Relaxed structures from a DFT study of interstitial N near the interface of amorphous HfO2 on amorphous In3GaZn2O8

They can include metastable forms and reference structures, such as a clean host or a free molecule. Learned potentials proposed many of the starting structures, and made any amorphous part.

A periodic cell (Ga20Hf80In60NO320Zn40, charge -1), relaxed in HSE06:
521
Lattice="11 11 0 -11 11 0 0 0 26.6804" pbc="T T T"
In 1.692 9.193 0.173
N 4.176 5.544 0.256
In -9.25 9.257 0.272
O 4.34 16.744 0.312
O -5.851 10.881 0.51
O 4.987 11.045 0.542
O -5.892 15.425 0.472
O -7.531 8.251 0.701
O 3.454 8.252 0.691
Ga 0.804 15.077 0.737
Ga 0.803 4.051 0.795
O -0.516 5.369 0.926
In -1.414 12.828 0.923
O -0.525 16.443 0.888
In -1.39 1.811 0.977
O 0.422 7.733 1.066
Zn -5.84 12.782 1.103
Zn 5.031 12.902 1.105
O 0.371 18.789 1.135
O -3.979 5.292 1.451
Zn -4.079 7.377 1.482
O -3.579 9.627 1.526
O 7.485 9.651 1.451
O -3.858 16.54 1.532
O -2.128 7.341 1.575
Zn 6.966 7.59 1.672
In -1.407 9.41 1.763
O 0.678 10.173 1.838
In -1.321 20.41 1.824
O 0.552 2.533 1.917
In 4.745 9.508 1.927
In 1.852 11.927 1.902
In -9.076 11.955 1.895
O 0.575 13.588 1.877
O 1.93 16.058 1.943
O 0.728 21.222 1.874
In -6.135 9.476 1.979
O 1.859 4.982 2.069
In 3.644 6.482 2.07
In 3.663 17.498 2.085
Zn -3.777 11.392 2.308
Zn 7.186 11.388 2.265
Zn -5.05 15.214 2.332
O -2.137 18.504 2.298
In -2.107 5.26 2.364
Ga 0.713 6.444 2.392
O -7.398 13.135 2.397
O 3.519 13.144 2.416
O -4.513 13.335 2.427
In -2.056 16.283 2.437
Ga 0.743 17.456 2.421
O -1.767 11.426 2.459
O 9.218 11.406 2.504
O 6.426 13.275 2.51
Zn 5.932 15.124 2.474
O -1.836 3.205 2.8
O -5.64 7.599 2.79
O 5.294 7.661 2.81
O -1.832 14.212 2.784
O -7.88 10.404 2.909
O 3.054 10.422 2.924
O 2.111 7.343 3.235
O 2.131 18.375 3.244
Zn 3.07 3.8 3.291
Zn 3.004 14.801 3.274
O 4.629 5.038 3.465
O 5.735 10.692 3.511
O 4.584 16.022 3.456
O -5.238 10.723 3.559
O -0.523 5.998 3.67
In 1.493 9.226 3.664
O -0.39 16.805 3.7
In 1.551 20.268 3.727
Zn -6.807 11.839 3.844
Zn 4.18 11.84 3.822
O -0.764 9.125 3.872
In 0.022 3.361 4.005
Zn 7.746 13.42 3.969
Zn -3.268 13.466 3.952
In -0.008 14.438 4.017
O -0.628 20.179 3.97
O -3.122 5.634 4.248
O 0.654 1.302 4.34
O 0.637 12.333 4.293
O -3.069 16.626 4.319
In -1.066 11.159 4.498
In 9.928 11.158 4.544
In -1.83 18.453 4.529
In -5.256 6.576 4.68
In 5.725 6.561 4.686
In -1.788 7.412 4.659
O 1.881 3.935 4.79
O 1.875 14.952 4.799
O -3.748 8.102 4.881
O 7.196 8.087 4.935
O -3.007 11.686 4.927
O 7.974 11.67 4.951
In -4.378 9.948 5.327
In 6.572 9.941 5.308
O -7.54 12.3 5.51
O 3.452 12.322 5.49
O -1.186 3.694 5.645
O 3.795 6.887 5.703
O 1.806 9.26 5.719
O -3.938 14.093 5.685
O 7.068 14.097 5.688
O -1.198 14.657 5.689
O 3.814 17.905 5.698
O -9.149 9.295 5.783
Ga -2.905 4.655 5.85
Ga -2.904 15.65 5.889
In 2.59 5.237 6.234
In 1.503 12.178 6.229
In 2.595 16.256 6.232
O -6.264 9.703 6.346
O 4.688 9.714 6.318
In -9.482 12.129 6.269
O -4.695 5.509 6.362
O -4.718 16.486 6.376
O -1.125 7.923 6.548
Ga 3.31 8.461 6.507
O -0.359 11.045 6.516
O 10.63 11.032 6.549
O -1.141 18.879 6.477
Ga -7.655 8.464 6.55
Ga -6.752 11.4 6.921
Ga 4.222 11.412 6.902
In -3.378 12.432 6.937
Zn -5.505 14.594 6.88
Zn 5.503 14.599 6.877
Zn 0.25 20.148 6.929
Zn 0.289 9.18 6.956
In 7.601 12.419 6.957
O -3.566 10.37 7.207
O 7.388 10.361 7.201
O -5.44 12.568 7.406
O 5.538 12.575 7.396
O 3.808 4.221 7.516
O -2.202 5.304 7.461
O 1.007 5.5 7.493
O 3.827 15.254 7.507
O -2.221 16.277 7.512
O 1.02 16.507 7.503
In -0.437 3.963 7.667
In -0.431 14.971 7.683
O 0.836 2.243 7.939
Ga -1.86 7.039 7.937
O -8.274 11.295 7.926
O 2.703 11.3 7.904
O 0.839 13.254 7.929
Ga -1.866 18.033 7.897
O -1.938 2.301 8.071
O -1.938 13.295 8.09
Zn -4.623 6.047 8.178
Zn -4.632 17.043 8.179
O 2.805 8.109 8.253
O 2.849 19.092 8.291
In -0.699 11.572 8.562
In 10.295 11.567 8.573
O -3.468 7.556 8.743
O 7.533 7.551 8.734
O -4.681 15.068 8.832
O 6.33 15.078 8.815
O 0.461 20.736 8.845
O 0.465 9.756 8.856
Zn 1.465 6.719 8.974
Zn 1.467 17.722 8.988
In 7.015 9.647 9.079
In -3.977 9.668 9.09
O -0.602 7.011 9.288
O -0.614 18.016 9.265
Zn -5.586 12.324 9.417
Zn 5.407 12.313 9.405
Zn -8.868 12.925 9.363
Zn 2.132 12.924 9.355
In 4.298 4.457 9.548
In -8.407 9.784 9.524
In 2.608 9.79 9.513
In 4.304 15.462 9.546
O -6.003 10.39 9.583
O 4.994 10.383 9.578
In -2.985 3.349 9.745
O -1.968 10.034 9.739
O 9.022 10.036 9.734
O -3.724 12.238 9.744
O 7.274 12.25 9.725
In -2.985 14.348 9.748
O -0.973 4.226 9.793
O -5.724 6.406 9.841
O 5.262 6.415 9.83
O -0.961 15.224 9.803
O -7.023 13.448 9.909
O 3.982 13.454 9.896
Ga -0.513 19.785 10.245
O 2.653 5.647 10.251
Ga -0.504 8.794 10.255
O 2.664 16.653 10.261
O -0.591 1.188 10.524
O -0.575 12.191 10.518
O 1.31 8.024 10.711
O 2.314 11.441 10.742
O 1.297 19.015 10.714
Ga -1.205 5.897 10.777
O -8.699 11.436 10.751
Ga -1.203 16.901 10.764
In 7 7.048 10.977
In -3.994 7.052 10.995
In 3.767 7.18 11.12
In 3.786 18.182 11.12
O 1.64 2.952 11.202
O -2.995 5.263 11.168
O -4.377 9.063 11.152
O 6.632 9.065 11.153
In -2.474 11.574 11.248
In 8.501 11.572 11.245
O 1.65 13.959 11.195
O -2.992 16.265 11.16
O -1.842 7.656 11.327
O -1.842 18.656 11.321
O 3.555 9.139 11.545
Ga -5.856 10.12 11.537
Ga 5.148 10.121 11.539
In -0.4 3.022 11.576
O -7.453 9.136 11.553
In -0.39 14.025 11.576
O -2.493 2.697 11.766
Zn -10.261 11.376 11.847
Zn 0.754 11.379 11.844
O -2.486 13.7 11.769
In -7.451 12.91 11.937
In 3.562 12.913 11.927
O 4.031 4.057 12.124
In 2.023 4.78 12.108
O -0.203 9.685 12.086
O 4.041 15.061 12.122
In 2.034 15.78 12.111
O -0.204 20.681 12.088
O -0.132 5.226 12.168
O -5.591 11.871 12.233
O 5.419 11.871 12.227
O -0.122 16.24 12.163
O 5.396 6.75 12.538
O -5.597 6.753 12.56
In 1.323 8.321 12.782
In 1.323 19.323 12.783
Zn -2.948 4.208 12.902
Zn -2.955 15.213 12.895
O -2.954 10.686 13.013
O 8.058 10.697 13.028
In -1.881 8.793 13.081
In -1.884 19.793 13.077
O -0.174 1.515 13.163
O 2.588 6.587 13.174
O -0.171 12.519 13.155
O 2.597 17.598 13.189
Ga 4.96 5.104 13.27
Ga 4.988 16.091 13.269
O -8.375 12.002 13.592
O 2.621 12.012 13.57
O -5.804 9.845 13.675
O 5.199 9.848 13.672
O -4.606 15.123 13.798
O 6.397 15.08 13.796
O -0.304 7.494 13.859
O -0.303 18.498 13.86
O 1.232 3.942 13.962
Zn -5.132 8.046 14.025
Zn 5.865 8.043 13.978
O 1.232 14.939 13.96
O -3.271 7.74 14.097
O 7.727 7.745 14.098
Hf -4.644 11.405 14.198
Hf 6.367 11.396 14.221
Zn 3.373 10.37 14.339
O -1.799 4.599 14.412
Hf -0.028 5.589 14.378
Zn -7.619 10.361 14.362
O -1.799 15.602 14.406
Hf -0.025 16.587 14.36
Hf 1.188 2.046 14.684
O 2.237 8.769 14.65
Zn -1.205 11.736 14.69
Zn 9.786 11.75 14.706
Hf 1.194 13.031 14.687
O 2.221 19.772 14.678
O 4.318 5.308 15.011
O 4.337 16.303 15.008
O -5.78 12.94 15.08
O 5.22 12.913 15.096
Hf 3.158 17.987 15.327
Hf 3.128 7.006 15.354
O -10.493 10.978 15.408
O 0.5 10.964 15.381
O -2.922 11.45 15.364
O 8.087 11.422 15.409
Zn -2.71 6.735 15.578
Zn -2.716 17.733 15.577
O -0.56 2.448 15.671
O -6.121 8.007 15.713
O 4.901 7.969 15.68
O -0.562 13.44 15.667
O 1.482 5.922 15.831
Hf -5.171 14.916 15.763
Hf 5.841 14.875 15.77
O 1.486 16.948 15.818
O 5.861 10.746 16.182
O -5.14 10.771 16.187
O -8.529 13.374 16.23
O 2.46 13.394 16.234
O -0.997 16.953 16.244
O -0.999 5.959 16.256
O -7.848 10.691 16.34
O 3.115 10.726 16.293
Hf -1.751 3.883 16.435
O -4.014 5.426 16.373
O -3.506 13.817 16.359
O 7.497 13.788 16.385
Hf -1.745 14.873 16.422
O -4.041 16.455 16.396
Hf -9.638 9.738 16.658
Hf 1.358 9.754 16.686
Hf -6.656 12.242 16.817
Hf 4.356 12.201 16.851
O -3.385 7.948 17.066
O 7.66 7.938 17.076
Hf 5.825 8.92 17.209
O 2.497 7.84 17.271
O -0.197 8.292 17.34
Hf -5.187 8.98 17.286
Hf -3.205 11.924 17.284
Hf 7.809 11.907 17.34
O -6.335 14.419 17.341
O 4.688 14.376 17.34
O 2.516 18.824 17.297
O -0.19 19.282 17.372
O 0.127 4.119 17.593
O -1.52 10.695 17.647
O 0.137 15.119 17.587
Hf 0.607 17.386 17.634
Hf 0.65 6.423 17.663
O 9.518 10.678 17.679
Hf 1.992 3.306 17.915
Hf 2.006 14.299 17.921
O -2.369 4.643 18.224
O -2.351 15.66 18.21
O -1.764 2.056 18.289
Hf -3.927 6.019 18.34
Hf -1.947 8.814 18.31
O -5.054 12.303 18.275
O 5.953 12.257 18.323
O -1.785 13.074 18.276
O -5.711 7.342 18.403
O 5.329 7.374 18.444
Hf -3.91 17.017 18.366
Hf -1.94 19.813 18.365
O 4.51 9.885 18.522
O 7.244 10.025 18.527
O -3.763 10.067 18.517
O -9.633 10.613 18.491
O 1.271 10.697 18.467
O 2.179 5.169 18.712
O -6.427 9.809 18.742
O -7.631 12.877 18.67
O 3.356 12.879 18.67
O 2.182 16.196 18.684
O 0.877 2.11 19.072
O 0.864 13.129 19.121
Hf -0.465 0.54 19.248
Hf -7.5 8.068 19.202
Hf -0.574 11.553 19.28
O 5.993 15.799 19.335
Hf -0.948 3.669 19.44
Hf 3.608 8.153 19.397
Hf -5.802 13.987 19.414
Hf 5.25 13.984 19.447
Hf -0.945 14.681 19.439
O -4.932 15.741 19.373
O -0.319 5.874 19.501
O -2.664 7.194 19.476
O -0.319 16.866 19.507
O -2.633 18.175 19.494
O 1.511 7.711 19.742
O 1.459 18.724 19.736
O -0.892 9.431 19.902
Hf 5.891 10.692 20.041
O -0.95 20.483 20.016
Hf -8.383 11.568 20.07
Hf 2.48 11.659 20.07
Hf -4.759 11.006 20.174
O -4.215 13.238 20.476
O 6.826 13.429 20.521
Hf 1.528 5.788 20.646
O 3.634 6.555 20.633
Hf 1.539 16.774 20.619
O 3.652 17.61 20.604
O -1.116 1.886 20.732
O -2.267 4.483 20.746
O 2.694 9.711 20.73
O 4.511 12.031 20.707
O -6.46 12.066 20.748
O -1.162 13.008 20.737
O -2.297 15.484 20.75
O -8.044 9.596 20.767
O 5.051 9.039 20.917
O 0.508 3.984 21.012
O -10.236 11.117 20.986
O 0.613 11.19 21.004
O 0.52 15.011 21.012
Hf -1.727 6.362 21.14
O -3.014 10.866 21.05
O -6.695 14.727 21.119
O 4.284 14.691 21.122
Hf -1.677 17.332 21.147
Hf 0.657 9.073 21.211
Hf 0.779 20.05 21.225
O 7.327 10.635 21.385
O -8.696 12.941 21.601
O -5.174 9.641 21.692
O 2.304 12.922 21.687
O 0.085 6.997 21.851
Hf -3.568 14.418 21.944
O 0.145 17.981 21.874
Hf 7.475 14.487 22.009
Hf 0.365 2.144 22.069
O -2.986 7.633 22.085
Hf 0.347 13.143 22.067
O -2.949 18.626 22.05
Hf 4.405 5.54 22.228
Hf 4.41 16.51 22.185
O -4.588 5.209 22.367
O -4.563 16.182 22.388
O 2.267 5.677 22.546
O 2.292 16.628 22.495
Hf 3.875 9.158 22.616
Hf -3.05 9.605 22.575
Hf -6.923 13.215 22.608
Hf 4.147 13.158 22.647
Hf -6.951 9.245 22.705
O -0.935 9.409 22.741
Hf 8.237 9.526 22.653
O 1.93 8.608 22.834
O 2.026 19.586 22.842
O -0.748 20.376 22.797
O -2.145 5.373 23.062
O 4.199 11.057 23.106
O -2.075 16.432 23.085
O -6.198 7.364 23.231
O 4.796 7.368 23.241
O -6.996 11.187 23.195
O -4.889 13.302 23.152
O -2.164 2.624 23.31
O 6.17 13.345 23.263
O -2.288 13.694 23.352
O 4.088 4.111 23.634
O 4.044 15.066 23.606
O 0.557 0.674 23.702
O 0.555 11.669 23.691
O 0.362 3.258 23.802
Hf -3.733 6.595 23.798
Hf 1.301 6.907 23.839
O 0.331 14.222 23.8
Hf -3.679 17.591 23.757
Hf 1.418 17.876 23.773
O -2.496 10.968 24.175
O -3.742 8.586 24.316
O 7.322 8.621 24.254
O 8.629 10.89 24.258
O 3.173 12.833 24.535
O -7.962 13.009 24.5
Hf -1.35 4.246 24.582
Hf -0.638 10.267 24.601
Hf -1.361 15.188 24.566
Hf 7.512 12.693 24.693
Hf -0.482 21.234 24.688
O 3.813 9.224 24.826
O -7.107 9.267 24.846
O -4.876 11.018 24.805
Hf -3.693 12.731 24.762
O -0.002 16.895 24.844
O -0.082 5.897 24.926
O -5.243 5.808 24.985
O 5.887 5.899 25.007
O 6.141 11.159 24.956
O 2.839 17.316 25.025
O 2.711 6.593 25.092
O 0.474 8.53 25.193
Hf 1.121 12.877 25.247
O 0.635 19.488 25.242
Hf 1.065 1.931 25.252
Hf 4.124 11.131 25.261
Hf -6.837 11.328 25.28
O -3.014 3.491 25.515
O -2.578 6.165 25.479
Hf 4.52 7.331 25.547
O -2.49 17.247 25.502
Hf -6.483 7.412 25.576
O -3.059 14.538 25.576
Hf -7.103 14.868 25.592
Hf 3.828 15.336 25.576
O -5.827 13.227 25.861
Hf 7.307 9.839 26.07
Hf -3.789 9.851 26.093
O -0.235 11.594 26.142
O -0.17 0.536 26.195
O -0.461 3.116 26.213
O -1.765 9.154 26.214
O -0.453 14.153 26.205
O 2.113 14.53 26.226
O -1.683 20.055 26.234
Zn -4.278 4.703 26.319
Hf -0.806 18.087 26.251
O 2.117 3.402 26.368
Hf -0.996 7.119 26.353
O 5.235 14.164 26.366
Zn -4 16.022 26.369
O -8.593 11.316 26.495
O 2.328 11.279 26.462
O -4.948 8.217 26.625
O 6.036 8.309 26.613
O -3.13 11.931 26.638
O 7.948 11.936 26.642
